DFT results

crystal  space group  case  method  remark  substitution energy E_sub [eV]
CuGa2AsSe2  I-4m2  Ge substituting for As, 1 in 9  PET-OMAD-S (machine-learned potential)  -  0.67
trigonal intermetallic LuAgSn  P31m  substitutional Bi impurity at the Sn site (BiSn) (next to 3 Ag and 6 Lu), 1/9 substitution  HSE  -  0.42
cubic intermetallic Ba2GaSn6  Fm-3m  substitutional Al impurity at the Ga site (AlGa), 1/4 substitution  r²SCAN  -  0.24
orthorhombic Si11C  Pmm2  substitutional Bi impurity at the Si site (BiSi) (site 5 of 7), 1/44 substitution  mBEEF  doubtful: it includes the strain energy of another functional's geometry  1.81